DFT results

## 1T-tantalum disulphide, uniaxial [11-20] strain of +2%, laterally clamped
rev-vdW-DF2 results
density of states N(E) averaged over approximately EF ± 0.2 eV: 0.531 states/eV per atom
mean carrier speed at the Fermi energy: 5.052 10⁵ m/s
energy difference ΔE with respect to the unstrained lattice: 3.792 meV per atom
uniaxial stress (tension positive): 3.179 GPa

## Cu2CdSnSe4 (copper cadmium tin selenide) (space group C2)
rev-vdW-DF2 results
density of states N(E) averaged over approximately EF ± 0.4 eV: 0.472 states/eV per atom

## Ba2LaTaO6 (space group R-3), -1% biaxial strain in the (11-20) plane
HSE06 hybrid DFT results
remark: doubtful: the cells may differ in a second way, such as a distortion that only some of them made, so their differences needn't come from the stated change
computed band-gap energy: 5.11 eV

## rubidium molybdenum fluoride Rb2MoF6 (space group P-3m1), using the Cs2MoF6 cell parameters
GGA-PBEsol results
density of states N(E) averaged over approximately EF ± 0.2 eV: 0.891 states/eV per atom
spin polarization ratio near the Fermi energy: 100 %
maximum atom-resolved spin moment: 1.672 μ_B

## Ta10Nb3 intermetallic (space group P-1), at 12 GPa
r2SCAN meta-GGA results
computed band-gap energy: 0.00 eV

## thallium silver gold sulfide TlAg2AuS2 (space group C2/c)
HSE06 hybrid DFT results
computed band-gap energy: 1.62 eV

## La2Pd4GaAl3 intermetallic (space group P-4m2), uniaxial [001] strain of -3.6%, laterally clamped
r2SCAN meta-GGA results
remark: doubtful
energy difference ΔE with respect to the unstrained lattice: 10.88 meV per atom

## EuCa6 (space group R-3)
SOGGA results
remark: doubtful: it includes the strain energy of another functional's geometry
ΔHf: 0.02 eV per atom

## BeMg3S2Se2 (space group R3m), -2.25% (10-10) biaxial strain
PET-OMAD-S (machine-learned potential) results
volume: 21.6 Å³/atom

## Y6FeBi2 (space group P-62m), on the lattice of Y6FeSb2
r2SCAN meta-GGA results
density of states N(E) averaged over approximately EF ± 0.2 eV: 0.871 states/eV per atom
spin polarization ratio near the Fermi energy: -13.83 %
maximum atom-resolved spin moment: 2.767 μ_B
μ_orb of the most magnetic element: 0.038 μ_B

## CuAl (space group P-6m2)
r2SCAN meta-GGA results
ρ_calc: 4.853 g/cc
mean nearest-neighbour (NN) spacing: 2.501 Å
lattice parameter along the a axis: 3.675 Å
c lattice constant: 2.648 Å
d_min(Cu–any atom): 2.501 Å
experiment: CuAl (body-centered orthorhombic): density = 5.13 g/cm³

## strontium nickel oxide SrNi3O4 (space group Pm-3n), using the CaNi3O4 cell parameters
HSE06 hybrid DFT results
magnetization M: 0.00 μ_B/atom